First-principles data

## hexagonal IrMg4PtSi2 in No. 187
r2SCAN meta-GGA results
lattice parameter a: 4.222 angstrom
cell length c: 8.642 angstrom
density ρ: 6.731 g cm⁻³
mean nearest-neighbour (NN) spacing: 2.624 angstrom
shortest interatomic distance: 2.437 angstrom

## monoclinic ordered W0.5Mo0.5S0.5Te1.5 in No. 8, I atom occupying a Te lattice site (site 1 of 3), 1 out of 12
HSE06 hybrid DFT results
computed E_gap (HOMO-LUMO): 0.605 eV
total spin magnetic moment of the cell: 1 Bohr magnetons
maximum spin magnetic moment on a single atom: 0.727 Bohr magnetons

## trigonal Ge2LaNi2Zr in No. 164, (11-20) face, 4.2 Å thick layer
HSE06 hybrid DFT results
mean density of states in a window of roughly ±0.2 eV centred on EF: 0.689 states/eV per atom

## CoCu2 in P-6m2, (11-20) surface, 3.7 Å film
HSEsol results
net magnetization: 0.71 μ_B/atom

## orthorhombic AgAlCu2 in No. 59, (100) face, 12.9 Å thick layer
HSE06 hybrid DFT results
remark: doubtful: it includes the strain energy of another functional's geometry
surface energy σ: 1.20 J/m²

## Ni2CuAl4 in R3m, (11-20) surface, 5.5 Å film
r²SCAN+rVV10 results
surface energy σ: 1.68 J/m²

## hexagonal Al5Ba4CaIn in No. 187
DFT (PBEsol) results
mean density of states in a window of roughly ±0.4 eV centred on EF: 0.626 states/eV per atom

## Hf5ZrN4O6 in Cm, neutral Hf vacancy (site 4 of 5), 32-atom cell, from the pure elements
optB86b-vdW results
remark: doubtful: it includes the strain energy of another functional's geometry
ΔEf: 13.88 eV